r2SCAN+rVV10 predicts that one Cu atom on free-standing graphene with a four-atom hole (one C and its three neighbours) whose 6 rim atoms each carry one H (where it lands, in a periodic sheet of 74 atoms) has an electron work function at the surface on the atom's side of 4.02 eV.

r2SCAN+rVV10 predicts that an epitaxial Mo film lattice-matched in plane to single-layer MoS2 (3 monolayers) has a work function of 4.20 eV, a nearest-neighbour distance between first-layer atoms and substrate S atoms of 2.38 angstrom, an average Bader charge of the first-layer atoms of 0.44 e, a layer-resolved Hirshfeld spin moment per atom of the top layer, absolute value of 0.00 Bohr magnetons and a surface-layer d-band centre with respect to the Fermi level of 0.09 eV.

rev-vdW-DF2//r2SCAN+rVV10 gives the bare (111) face of CoSi2 whose outermost trilayer is Si–Co–Si (1.10 nm² cell) a work function of 5.30 eV.

r2SCAN predicts that a freestanding (110) thin film (t = 1.82 nm) of nickel monoaluminide (NiAl) (Pm-3m) (9 atomic layers, with 8.6 H atoms/nm² adsorbed in an ordered layer on the top face) (remark: this method missed its lab check on elements' work functions) has a work function Φ averaged over both faces of 4.60 eV.

rev-vdW-DF2 predicts that tetragonal MoSi2(112) slab with Si termination and a CH3O adsorbate layer (1.24 nm² cell) (remark: the surface itself rearranges) has a Φ(θ = 6.5 nm⁻²) of 3.76 eV, a mean Bader charge per adsorbate at 6.5 per nm² of -0.81 e, a Φ(θ = 7.3 nm⁻²) of 3.51 eV, a mean Bader charge per adsorbate at 7.3 per nm² of -0.82 e, a Φ(θ = 9.7 nm⁻²) of 3.12 eV and a mean Bader charge per adsorbate at 9.7 per nm² of -0.83 e.

RPBE on rescaled r2SCAN geometries predicts that a freestanding (100) thin film (t = 1.16 nm) of iridium (Ir) (Fm-3m) (6 atomic layers) (remark: this method missed its lab check on elements' work functions) has a work function of 5.41 eV.

r2SCAN gives a free-standing 2.83 nm thick (110) film of CuAl2 (I4/mcm) (27 atomic layers, both faces Al-terminated and cut 0.77 Å above the next Cu layer) (remark: this method missed its lab check on elements' work functions) a work function of 4.41 eV.

rev-vdW-DF2 gives an atomic I adlayer on Si-terminated C49-TiSi2(021) (a < c < b) (1.36 nm² cell) a Φ(θ = 6.6 nm⁻²) of 4.97 eV, a mean Bader charge per adsorbate at 6.6 per nm² of -0.39 e, a Φ(θ = 7.4 nm⁻²) of 4.89 eV and a mean Bader charge per adsorbate at 7.4 per nm² of -0.36 e.

RPBE//r2SCAN+rVV10 gives initially bare Al(110), after adsorbing 13.3 Cl per nm² (0.90 nm² cell) (remark: a rebuilt layer, which a real surface needn't reach; r2SCAN+rVV10 missed its lab check on level shifts) a work function of 5.46 eV and a ΔΦ relative to the unmodified surface of 1.44 eV.

rev-vdW-DF2 gives SiF/CoSi(100), Co/Si-terminated surface (1.17 nm² cell) a Φ(θ = 6.8 nm⁻²) of 6.04 eV, a mean Bader charge per adsorbate at 6.8 per nm² of 0.18 e, a Φ(θ = 8.5 nm⁻²) of 6.25 eV, a mean Bader charge per adsorbate at 8.5 per nm² of 0.17 e, a Φ(θ = 10.2 nm⁻²) of 6.35 eV and a mean Bader charge per adsorbate at 10.2 per nm² of 0.17 e.

rev-vdW-DF2 gives Si-covered Ni(111) surface (atomic Si adlayer) (0.85 nm² cell) a Φ(θ = 14.2 nm⁻²) of 4.82 eV, a mean Bader charge per adsorbate at 14.2 per nm² of 0.19 e, a Φ(θ = 18.9 nm⁻²) of 4.51 eV and a mean Bader charge per adsorbate at 18.9 per nm² of 0.16 e.

r2SCAN+rVV10 gives a single Au atom on free-standing graphene with a single C vacancy (biaxial tension, 6%) (where it lands, in a periodic sheet of 71 atoms) an electron work function at the surface on the atom's side of 4.51 eV.

PBEsol on rescaled r2SCAN geometries gives a freestanding [0001]-oriented nanowire, 0.79 nm in diameter, of palladium silicide (Pd2Si) (P-62m) (12 atoms per repeat, as Pd8Si4) (remark: this method missed its lab check on elements' work functions) a work function of 4.67 eV.

rev-vdW-DF2 predicts that a NH2 overlayer on the Al-terminated (110) face of γ-TiAl (1.37 nm² cell) (remark: the surface itself rearranges; at best metastable in rev-vdW-DF2; lies above a mixture of thinner and denser layers in rev-vdW-DF2; may be far too high, as forms that rebuild the surface were set aside) has a Φ(θ = 14.6 nm⁻²) of 2.21 eV and a mean Bader charge per adsorbate at 14.6 per nm² of -0.90 e.

r2SCAN+rVV10 predicts that a full inhibitor layer of (dimethylamino)trimethylsilane (bound by SiMe3(NMe2) → SiC5H14N* + ½ H2) on bare Pnma-NiSi(010) (b < a, c) (1.13 nm² cell, 0.9 molecules per nm²) (remark: another form might fill its gaps; the full layer is bonded otherwise than a lone molecule; the slab has a lower form) has a work function of 3.29 eV.

RPBE on rescaled r2SCAN geometries predicts that a free-standing 0.21 nm thick (100) film of Cu3Al (Pmmn) (with the a axis shorter than b, 1 atomic layer) (remark: this method missed its lab check on elements' work functions) has a work function of 4.15 eV.

RPBE//r2SCAN+rVV10 gives initially unpassivated molybdenum (110) surface with hydrogen adsorbed to an areal density of 4.8 atoms/nm² (0.84 nm² cell) (remark: r2SCAN+rVV10 missed its lab check on level shifts) a work function of 4.41 eV and a ΔΦ relative to the unmodified surface of 0.02 eV.

rev-vdW-DF2 predicts that P-covered Rh(211) surface (atomic P adlayer) (1.07 nm² cell) has a Φ(θ = 7.5 nm⁻²) of 5.27 eV, a mean Bader charge per adsorbate at 7.5 per nm² of 0.10 e, a Φ(θ = 9.4 nm⁻²) of 5.22 eV, a mean Bader charge per adsorbate at 9.4 per nm² of 0.11 e, a Φ(θ = 11.2 nm⁻²) of 5.15 eV and a mean Bader charge per adsorbate at 11.2 per nm² of 0.09 e.

r2SCAN predicts that a freestanding [010]-oriented nanowire, 0.58 nm in diameter, of iridium monosilicide (IrSi) (Pnma) (6 atoms per repeat, as Ir3Si3) (remark: this method missed its lab check on elements' work functions; magnetic here, unlike the bulk, perhaps spuriously) has a work function of 4.50 eV.

r2SCAN+rVV10 predicts that pseudomorphic V on Os(0001) (3 monolayers) has a work function of 4.36 eV, a nearest-neighbour distance between first-layer atoms and substrate Os atoms of 2.56 angstrom, an average Bader charge of the first-layer atoms of 0.42 e, a layer-resolved Hirshfeld spin moment per atom of the top layer, absolute value of 1.37 Bohr magnetons and a surface-layer d-band centre with respect to the Fermi level of 0.69 eV.

rev-vdW-DF2 gives an adlayer of atomic F on Si-terminated Mo3Si(110) (1.35 nm² cell) (remark: the surface itself rearranges; may be far too high, as forms that rebuild the surface were set aside) a Φ(θ = 17.7 nm⁻²) of 6.38 eV, a mean Bader charge per adsorbate at 17.7 per nm² of -0.82 e, a Φ(θ = 19.2 nm⁻²) of 6.43 eV and a mean Bader charge per adsorbate at 19.2 per nm² of -0.82 e.

r2SCAN+rVV10 predicts that one K atom on free-standing graphene with a four-atom hole (one C and its three neighbours) whose 6 rim atoms each carry one H (where it lands, in a periodic sheet of 74 atoms) has an electron work function at the surface on the atom's side of 3.24 eV.

r2SCAN+rVV10 predicts that pseudomorphic Rh on Ag(110) (3 monolayers) has a work function of 4.64 eV, a nearest-neighbour distance between first-layer atoms and substrate Ag atoms of 2.82 angstrom, an average Bader charge of the first-layer atoms of -0.03 e, a layer-resolved Hirshfeld spin moment per atom of the top layer, absolute value of 1.42 Bohr magnetons and a surface-layer d-band centre with respect to the Fermi level of -1.71 eV.

rev-vdW-DF2 gives an adlayer of Cp on Si-terminated ZrSi2(021) (axes c < a < b) (0.92 nm² cell) a Φ(θ = 4.4 nm⁻²) of 4.05 eV and a mean Bader charge per adsorbate at 4.4 per nm² of -0.85 e.

rev-vdW-DF2 gives an adlayer of atomic Ni on Ni-terminated δ-Ni2Si(100) (axes b < a < c) (1.05 nm² cell) (remark: lies above a mixture of thinner and denser layers in rev-vdW-DF2; the program warned about an electronic state) a Φ(θ = 15.3 nm⁻²) of 4.96 eV and a mean Bader charge per adsorbate at 15.3 per nm² of -0.11 e.

r2SCAN+rVV10 gives a lone Fe atom on a free-standing graphene membrane with a divacancy, 4 of its perimeter carbon atoms being replaced by O (where it lands, in a periodic sheet of 70 atoms) an electron work function at the surface on the atom's side of 3.97 eV.

r2SCAN+rVV10 gives Ti on Ru(0001) in pseudomorphic registry (1 monolayer) a work function of 4.41 eV, a nearest-neighbour distance between first-layer atoms and substrate Ru atoms of 2.57 angstrom, an average Bader charge of the first-layer atoms of 0.46 e, a layer-resolved Hirshfeld spin moment per atom of the top layer, absolute value of 0.92 Bohr magnetons and a surface-layer d-band centre with respect to the Fermi level of 1.23 eV.

r2SCAN+rVV10 predicts that Ir on Ag(100) in pseudomorphic registry (2 monolayers) has a work function of 5.89 eV, a nearest-neighbour distance between first-layer atoms and substrate Ag atoms of 2.88 angstrom, an average Bader charge of the first-layer atoms of -0.05 e, a layer-resolved Hirshfeld spin moment per atom of the top layer, absolute value of 0.28 Bohr magnetons and a surface-layer d-band centre with respect to the Fermi level of -2.13 eV.

r2SCAN gives a free-standing 0.18 nm thick (010) film of PtSi (Pnma) (1 atomic layer) (remark: this method missed its lab check on elements' work functions; as cut, the layer is separate chains rather than a bonded sheet; partly reconstructed from the ideal cut) a work function of 4.93 eV.

rev-vdW-DF2 predicts that an adlayer of atomic Ru on Ru/Si-terminated CsCl-type RuSi(110) (0.97 nm² cell) (remark: the surface itself rearranges; lies above a mixture of thinner and denser layers in rev-vdW-DF2) has a Φ(θ = 12.3 nm⁻²) of 5.20 eV and a mean Bader charge per adsorbate at 12.3 per nm² of -0.17 e.

r2SCAN+rVV10 predicts that Pt on Pd(110) in pseudomorphic registry (2 monolayers) (remark: the slab's magnetism may be an artefact) has a work function of 5.43 eV, a nearest-neighbour distance between first-layer atoms and substrate Pd atoms of 2.82 angstrom, an average Bader charge of the first-layer atoms of -0.05 e, a layer-resolved Hirshfeld spin moment per atom of the top layer, absolute value of 0.43 Bohr magnetons and a surface-layer d-band centre with respect to the Fermi level of -2.35 eV.

RPBE on rescaled r2SCAN geometries gives a freestanding (10-10) thin film (t = 0.23 nm) of ruthenium (Ru) (P63/mmc) (2 atomic layers, both faces Ru-terminated and cut 0.78 Å above the next layer) (remark: this method missed its lab check on elements' work functions; the relaxation wasn't fully converged) a work function of 4.95 eV.